Calculated properties

m-ZrO2, nearest-neighbor Si(Zr)–Nb(Zr) pair, charge 0, spin 1/2, about C1 symmetry, nucleus: Zr with 7 O at 2.03 to 2.31 Å, 3.94 Å from the atom with the most spin
functional: DD-PBE0 on HSE06 geometries
remark: not checked against measurements
e²qQ/h (⁹¹Zr): 31.0 MHz